Computed values

formula & space group & method & r2SCAN gap without the coupling [eV] \\
\hline
RbNa$_{2}$AsO$_{4}$ & #121 & r2SCAN & 4.33 \\
Rb$_{2}$K$_{3}$InPb$_{8}$ & #166 & r2SCAN & 0.21 \\
Pb6O(BO3)3F & Pbcm & r2SCAN & 3.30 \\
LiBiSe$_{2}$ & #166 & r2SCAN & 1.39 \\